Q: What does HSE12s give for Lu3ScZn2In2 (I4mm)?
A: The calculated band gap E_g is 0.00 eV.

When unstrained CaO2 (tetragonal, I4/mmm) is measured, the refractive index is 1.895 (at 589 nm).
Task: estimate the G0W0+BSE result for CaO2 (C2/c) ((001) biaxial strain, ε = -1.5%).
Answer: binding energy of the first direct exciton 1.905 eV and real part of the complex refractive index at 589 nm with excitonic effects 1.823

Task: estimate the RPA@r2SCAN result for SrHfPt2 (P4/mmm).
Answer: formation energy from the elements -0.93 eV/atom

Q: What does DFT (PBEsol) give for Hf2GeSb3 (P-4m2) (remark: without LO-TO splitting)?
A: The highest phonon wavenumber at q = 0 (without LO–TO splitting) is 203 cm^-1.

Task: estimate the DFT (r2SCAN) result for Ca2La2Ag2SeS5 (Cm) (remark: doubtful).
Answer: average electronic part of the relative permittivity 6.269 and isotropically averaged refractive index n(λ → ∞) 2.504

Q: What does MACE-MPA-0 (machine-learned potential) give for K2BeO2 (I4/mmm) (remark: without LO-TO splitting)?
A: The highest phonon wavenumber at q = 0 (without LO–TO splitting) is 1424 cm^-1.

Task: estimate the DFT (r2SCAN) result for B2AsSb (P-4m2) (-0.75% [001] uniaxial strain).
Answer: unit-cell parameter a 3.555 Å, lattice constant c 5.006 Å, density 5.731 g/cc, ⟨d_NN⟩ 2.146 Å, distance from boron to the closest atom in its first coordination shell 2.117 Å and distance from boron to the furthest atom in its first coordination sphere 2.234 Å

Q: What does DFT (r2SCAN) give for ScZr2 (I4/mmm)?
A: The density is 5.323 g/cc, the ⟨d_NN⟩ is 3.156 Å, the unit-cell parameter a is 3.156 Å, the lattice constant c is 14.25 Å and the average nearest-neighbor distance at the 12-coordinate Sc site is 3.245 Å.

Task: estimate the DFT (PBEsol) result for Gd3CoSn (Pm-3m).
Answer: volume per atom 25.8 Å3/atom

Task: estimate the PET-MAD-S 1.6 (machine-learned potential) result for LaPt4Zn (P-6m2).
Answer: min. optical phonon freq. at Γ (imag. as negative) 41.02 cm^-1

Task: estimate the hybrid DFT (HSE06) result for ScNaTe2 (R3m).
Answer: density 4.182 g/cc, ⟨d_NN⟩ 2.953 Å, unit-cell parameter a 4.243 Å, lattice constant c 24.68 Å and average nearest-neighbor distance at the 5-coordinate Na site 3.209 Å

Task: estimate the DFT (PBEsol) result for BaMgAg2V2O8 (P-3) (+2.25% [1-100] uniaxial strain) (remark: without LO-TO splitting).
Answer: highest phonon wavenumber at q = 0 (without LO–TO splitting) 868 cm^-1

Task: estimate the DFT (PBEsol) result for Ti3Pb (Cmcm).
Answer: unit-cell parameter a 5.768 Å, b lattice parameter 10.49 Å, lattice constant c 4.738 Å, density 8.131 g/cc and ⟨d_NN⟩ 2.808 Å

Q: What does WC give for GaAlSb2 (R3m) ((0001) biaxial strain, ε = -1.2%)?
A: The volume per atom is 28.3 Å3/atom.

Task: estimate the r2SCAN+D3(BJ) result for WNbS3Te (P3m1).
Answer: density 6.830 g/cc, ⟨d_NN⟩ 2.493 Å, unit-cell parameter a 3.343 Å, lattice constant c 12.57 Å and average nearest-neighbor distance at the 6-coordinate Nb site 2.473 Å

Measurements on Fe2Ge (P63/mmc) find a = 4.03, c = 5.02 Å (NiAs type, composition may deviate from nominal).
Q: What does DFT (PBEsol) give for Fe2Ge (P6_3/mmc)?
A: The density is 8.761 g/cc, the ⟨d_NN⟩ is 2.379 Å, the unit-cell parameter a is 4.054 Å, the lattice constant c is 4.908 Å and the mean distance between the Fe site and its first-shell neighbors is 2.576 Å.

Q: What does DFT (r2SCAN) give for Sr2CAs2ClBr (Cm) (-1% [010] uniaxial strain)?
A: The strain energy per atom is 0.180 meV/atom and the uniaxial normal stress (compression negative) is -0.196 GPa.

Q: What does hybrid DFT (HSE06) give for CaC2 (C2/c) (on the lattice of SrC2)?
A: The calculated band gap E_g is 3.82 eV.

Q: What does LDA (VWN) give for TiNiSi2 (P4/nmm)?
A: The calculated band gap E_g is 0.00 eV.

Task: estimate the DFT (r2SCAN) result for LiHfRhPb (F-43m).
Answer: formation energy from the elements -0.55 eV/atom

Task: estimate the PET-OMat-S (machine-learned potential) result for CsYTe2 (R3m).
Answer: formation energy from the elements -1.41 eV/atom

Task: estimate the DFT (PBEsol) result for Cd6SeS3Te2 (C2).
Answer: volume per atom 28.2 Å3/atom

Task: estimate the PET-OMat-S (machine-learned potential) result for Sc3Zr (Cmmm).
Answer: min. optical phonon freq. at Γ (imag. as negative) 71.98 cm^-1

Q: What does PBEsol+DMFT give for T′-phase La2CuO4 ((110) biaxial strain, ε = +2%) (remark: doubtful: the run may have ended in a false, metastable or unconverged electronic or spin state)?
A: The largest local d moment surviving at long times in the paramagnet is 0.127 μ_B, the maximum instantaneous local moment of a d shell is 0.705 μ_B and the quasiparticle mass enhancement is 1.332.

Q: What does MACE-MPA-0 (machine-learned potential) give for TlHIBr (Ima2)?
A: The volume per atom is 33.8 Å3/atom.

Task: estimate the DFT-LDA result for ZrNiCu4 (F-43m) (in the ZrAuCu4 lattice).
Answer: D(E) averaged from about 0.2 eV below to about 0.2 eV above E_F 0.472 states/eV per atom

Task: estimate the PET-OMat-S+D3(BJ) (machine-learned potential) result for Ca4Mg2SSe5 (C2/m).
Answer: bulk elastic modulus 57 GPa

Task: estimate the TASK result for Na7BiO6 (R3).
Answer: calculated band gap E_g 2.62 eV

Task: estimate the DFT (r2SCAN) result for Cd3ZnTe4 (P3m1) (remark: without LO-TO splitting).
Answer: highest phonon wavenumber at q = 0 (without LO–TO splitting) 179 cm^-1

Task: estimate the hybrid DFT (HSE06) result for SrPdCu4 (F-43m).
Answer: calculated band gap E_g 0.00 eV

Task: estimate the DFT (PBEsol) result for Cd2Mg3S3Se2 (R3m).
Answer: static ε_r 8.2

Q: What does DFT (r2SCAN) give for La2AgIn3 (P3m1)?
A: The unit-cell parameter a is 4.917 Å, the lattice constant c is 7.983 Å, the density is 7.253 g/cc, the ⟨d_NN⟩ is 3.038 Å, the distance from indium to the closest atom in its first coordination shell is 2.879 Å and the distance from indium to the furthest atom in its first coordination sphere is 3.817 Å.